{"compound": "rhombohedral perovskite KNbO3", "system": "uniaxial strain ε = +1% along [1-100]", "method": "HSE06+BSE", "n_BSE(589 nm)": 2.363, "observed": "unstrained KNbO3 (Amm2): refractive index 2.3"}
{"compound": "Ge2 O7 Y2", "space_group": "#12", "system": "(001) biaxial strain, ε = -1%", "method": "G0W0+BSE", "n_BSE(589 nm)": 1.870, "observed": "unstrained Ge2 O7 Y2 (P41212): refractive index 1.84"}
{"compound": "As1 K2 Nb1 O6", "space_group": "#225", "method": "G0W0+BSE", "n_BSE(589 nm)": 2.220}
{"compound": "Hf1 N2 Zn1", "space_group": "#122", "method": "HSE06+BSE", "n_BSE(589 nm)": 2.645}